Computed values

Compound  Space group  System  Functional  Remark  E$_{surf}$ [J m⁻²]
hexagonal HfTiN$_{2}$ (11$\bar{2}$0)  P$\bar{6}$m2, #187  7.6 Å thick film  DFT-PBEsol  -  2.95
defect stannite ZnGa$_{2}$S$_{4}$ (101)  -  14.0 Å thick film  DFT-PBEsol  -  0.64
orthorhombic MgNb$_{2}$O$_{5}$ (001)  Cmcm, #63  14.7 Å thick film  DFT-PBE  doubtful: it includes the strain energy of another functional's geometry  0.46
monoclinic Rb$_{4}$PdPtC$_{4}$ (010)  C2/m, #12  5.3 Å thick film  DFT-PBEsol  -  0.24
silver subfluoride (Ag2F)  P-3m1  (10-10) surface, 12.7 Å film  DFT-PBE  -  0.64
orthorhombic NbW$_{2}$Mo$_{2}$ (010)  Fmmm, #69  6.7 Å thick film  DFT-PBEsol  -  3.26
hexagonal HfZr (11$\bar{2}$0)  P$\bar{6}$m2, #187  9.7 Å thick film  DFT-PBE  -  1.75
chalcopyrite CuGaS$_{2}$ (110)  -  3.8 Å thick film  DFT-PBE  -  0.33
hexagonal PbS (10$\bar{1}$0)  P6$_{3}$mc, #186  7.1 Å thick film  PW91  doubtful: it includes the strain energy of another functional's geometry  0.25
GaBAsSb  R3m  (11-20) surface, 7.7 Å film  DFT-PBEsol  -  0.77
monoclinic FeAs$_{4}$ (001)  C2/c, #15  8.9 Å thick film  DFT-PBEsol  doubtful  0.79
CuZr2  I4/mmm  (110) surface, 11.3 Å film  EAM (force field)  -  1.27
MnP-type PtSi (100)  -  8.4 Å thick film  DFT-PBEsol  -  1.77
monoclinic Hf$_{2}$TaNbC$_{4}$ (010)  C2/m, #12  6.4 Å thick film  DFT-r2SCAN  doubtful: it includes the strain energy of another functional's geometry  3.56
K2MoCl6  Fm-3m  (111) surface, 16.8 Å film  revPBE  doubtful: it includes the strain energy of another functional's geometry  0.02
Zn2GeS4  I-42m  (101) surface, 4.7 Å film  PET-MAD-S 1.6 (machine-learned potential)  -  0.36
tetragonal MgTa$_{2}$O$_{6}$ (001)  P4$_{2}$/mnm, #136  13.8 Å thick film  DFT-PBEsol  -  2.27
orthorhombic Pd$_{2}$GeSi (100)  Pmn2$_{1}$, #31  7.0 Å thick film  PET-OMat-S (machine-learned potential)  -  1.06
monoclinic GaAlAs$_{2}$ (010)  Cm, #8  8.0 Å thick film  DFT (LDA)  doubtful: it includes the strain energy of another functional's geometry  0.77
orthorhombic CsHClF (010)  Ima2, #46  6.9 Å thick film  LAK  doubtful: it includes the strain energy of another functional's geometry  0.18
orthorhombic GeSiO$_{4}$ (100)  Cmmm, #65  12.3 Å thick film  MACE-MPA-0 (machine-learned potential)  -  1.09
Ru2CoPtAl4  P4/mmm  (110) surface, 10.5 Å film  DFT-PBEsol  -  2.20
rock-salt LiI (110)  -  12.8 Å thick film  r2SCAN+D3(BJ)  doubtful: it includes the strain energy of another functional's geometry  0.32
Al5As4Sb  R3m  (11-20) surface, 8.2 Å film  DFT-r2SCAN  doubtful: it includes the strain energy of another functional's geometry  0.75